At the r²SCAN+U level, GdTiO3 in Pnma shows a specific heat at constant volume at 298 K of 0.393 J/g·K.
At the r²SCAN+rVV10 level, barium hydride bromide in No. 129 shows a specific heat at constant volume at 298 K of 0.263 J/g·K.
At the r²SCAN level, Cu<sub>2</sub>CdGeTe<sub>2</sub>S<sub>2</sub> in No. 5 shows a specific heat at constant volume at 298 K of 0.298 J/g·K.
According to r²SCAN+U, Mg<sub>2</sub>CoV<sub>2</sub>O<sub>8</sub> in No. 64 has a specific heat at constant volume at 298 K of 0.696 J/g·K.
According to r²SCAN, calcium hexafluoroplatinate in No. 148 has a specific heat at constant volume at 298 K of 0.470 J/g·K.
According to r²SCAN+U, Mg<sub>2</sub>Mo<sub>3</sub>O<sub>8</sub> in No. 186 has a specific heat at constant volume at 298 K of 0.497 J/g·K.
According to r²SCAN+rVV10, KSn2Cl5 in I4/mcm has a specific heat at constant volume at 298 K of 0.425 J/g·K.
According to r²SCAN, chromium(III) sulfide in No. 11 has a specific heat at constant volume at 298 K of 0.545 J/g·K.
At the r²SCAN+U level, MgFeF5 in P21/c shows a specific heat at constant volume at 298 K of 0.820 J/g·K.
At the r²SCAN+rVV10 level, arsenic pentafluoride in No. 194 shows a specific heat at constant volume at 298 K of 0.669 J/g·K.
At the r²SCAN+rVV10 level, LaCuTe<sub>2</sub> in No. 14 shows a specific heat at constant volume at 298 K of 0.213 J/g·K.
According to r²SCAN+U, ZnMnO(PO<sub>4</sub>) in No. 15 has a specific heat at constant volume at 298 K of 0.593 J/g·K.
At the r²SCAN+rVV10 level, titanium azide trichloride in No. 2 shows a specific heat at constant volume at 298 K of 0.694 J/g·K.
At the r²SCAN+rVV10 level, barium thiosilicate in No. 11 shows a specific heat at constant volume at 298 K of 0.361 J/g·K.
According to r²SCAN, Y3MnGaS7 in P63 has a specific heat at constant volume at 298 K of 0.444 J/g·K.
At the r²SCAN level, Ag<sub>2</sub>Sc<sub>2</sub>ZrS<sub>6</sub> in No. 162 shows a specific heat at constant volume at 298 K of 0.428 J/g·K.
According to r²SCAN+U, orthorhombic perovskite sodium nickel fluoride has a specific heat at constant volume at 298 K of 0.778 J/g·K.
At the r²SCAN level, lithium hexafluorogermanate in No. 150 shows a specific heat at constant volume at 298 K of 0.887 J/g·K.
At the r²SCAN level, CaRhF<sub>6</sub> in No. 149 shows a specific heat at constant volume at 298 K of 0.651 J/g·K.
At the r²SCAN+U level, Na<sub>2</sub>Co(HPO<sub>3</sub>)<sub>2</sub> in No. 19 shows a specific heat at constant volume at 298 K of 0.779 J/g·K.
At the r²SCAN+U level, manganese(III) fluoride in No. 15 shows a specific heat at constant volume at 298 K of 0.738 J/g·K.
According to r²SCAN+U+rVV10, CoTa2F12 in P-1 has a specific heat at constant volume at 298 K of 0.469 J/g·K.
At the r²SCAN level, B3 magnesium sulfide shows a specific heat at constant volume at 298 K of 0.773 J/g·K.
At the r²SCAN level, lithium yttrium tungstate in No. 13 shows a specific heat at constant volume at 298 K of 0.374 J/g·K.